Simulation summary

cubic Y2O3 (space group Ia-3), Ge_Y-V_O, charge 0, spin 1/2, on the Y site with 6 O at a mean 2.28 Å, about C1 symmetry, nucleus: Y with 5 O at 2.16 to 2.35 Å, 3.68 Å from the atom with the most spin; HSE06 (remark: this charge is never the stable one; the isotropic part lacks core polarization); A_iso(⁸⁹Y) -11.7 MHz; Y-89 axial HFCC b (A∥ = a_iso + 2b) -2.01 MHz